Computed values

polar orthorhombic (Pca21) Hf0.5Zr0.5O2 with Ba on 3.12% of the cation sites and compensating vacancies on 1.56% of the O sites, (001) film at +2% biaxial strain, one quasi-random Zr16Hf15BaO63 cell / r2SCAN+rVV10 / mean Bader charge on Ba atoms 1.54 e / mean Bader charge on Hf atoms 2.73 e / mean Bader charge on Zr atoms 2.69 e / mean Bader charge on O atoms -1.36 e